Calculated properties

* [Zn(C2H4NO2)(OH)(H2O)3] dissolved in water, octahedral, singlet, ligand bound by 1 amine N and 1 carboxyl O; ligand, in any protonation state: glycinate: ωB97M-V/SMD//B3LYP-D4 with no outer waters energy of the highest occupied molecular orbital -9.635 eV, E(LUMO) (may correspond to a diffuse state) 0.570 eV, implicit solvation energy -185.7 kJ mol⁻¹, net dipole moment 6.21 D
* [Fe(C2H5N4)(OH)(H2O)4]³⁺(aq), octahedral, sextet, ligand bound by 1 ring N, protonated at ring N ×2; ligand, in any protonation state: 3-amino-1,2,4-triazole: ωB97M-V/SMD//B3LYP-D4 with no outer waters energy of the highest occupied molecular orbital -10.065 eV, E(LUMO) (may correspond to a diffuse state) -1.802 eV, implicit solvation energy -1712.9 kJ mol⁻¹, electric dipole moment μ (centre-of-mass origin) 7.08 D
* [Bi(C2H3N3)(H2O)7]³⁺(aq), square antiprismatic, singlet, ligand bound by 1 ring N, protonated at ring N; ligand, in any protonation state: 1,2,4-triazole: ωB97M-V/SMD//B3LYP-D4 with no outer waters energy of the highest occupied molecular orbital -10.838 eV, E(LUMO) (may correspond to a diffuse state) 0.346 eV, implicit solvation energy -1697.3 kJ mol⁻¹, electric dipole moment μ (centre-of-mass origin) 4.91 D
* [Cd(C2H3N3)(H2O)5]2+ (solvent: water), octahedral, singlet, ligand bound by 1 ring N, protonated at ring N; ligand, in any protonation state: 1,2,4-triazole: ωB97M-V/SMD//B3LYP-D4 with no outer waters energy of the highest occupied molecular orbital -10.599 eV, E(LUMO) (may correspond to a diffuse state) 0.270 eV, implicit solvation energy -858.4 kJ mol⁻¹, electric dipole moment μ (centre-of-mass origin) 12.12 D
* aqueous [RuF(OH)(H2O)4]²⁺, octahedral, triplet: ωB97M-V/SMD//B3LYP-D4 with no outer waters energy of the highest occupied molecular orbital -11.179 eV, E(LUMO) (may correspond to a diffuse state) -2.387 eV, implicit solvation energy -1095.6 kJ mol⁻¹, electric dipole moment μ (centre-of-mass origin) 10.32 D
* [Ru(NH3)3(H2O)3]³⁺(aq), octahedrally coordinated, doublet spin state: ωB97M-V/SMD//B3LYP-D4 with no outer waters energy of the highest occupied molecular orbital -10.303 eV, E(LUMO) (may correspond to a diffuse state) -1.591 eV, implicit solvation energy -1880.4 kJ mol⁻¹, electric dipole moment μ (centre-of-mass origin) 3.96 D
* [Al(C6H5O3)(H2O)4]2+ (solvent: water), octahedral, singlet, ligand bound by 1 carbonyl O and 1 phenolic O; ligand, in any protonation state: maltolate: ωB97M-V/SMD//B3LYP-D4 with no outer waters energy of the highest occupied molecular orbital -8.873 eV, E(LUMO) (may correspond to a diffuse state) 0.197 eV, implicit solvation energy -858.6 kJ mol⁻¹, electric dipole moment μ (centre-of-mass origin) 16.53 D
* [Cr(C6H5O7)(H2O)3] dissolved in water, octahedral, quartet, ligand bound by 1 alcohol O and 2 carboxyl O, protonated at carboxyl O; ligand, in any protonation state: citrate: ωB97M-V/SMD//B3LYP-D4 with no outer waters energy of the highest occupied molecular orbital -9.600 eV, E(LUMO) (may correspond to a diffuse state) 0.513 eV, implicit solvation energy -309.6 kJ mol⁻¹, net dipole moment 24.14 D